Simulation summary

At the PBE0-D3(BJ)//ωB97X-D3(BJ) (ωB97X-V for some structures) level, the reaction of MoH2(O)Cl2 with H2 to form MoH3(O)Cl and HCl in the gas phase (remark: the same calculation in ωB97M-V missed its lab check on activation energies) shows an activation enthalpy ΔH‡ at 298 K for the singlet pathway from isolated reactants of 118.1 kJ mol⁻¹.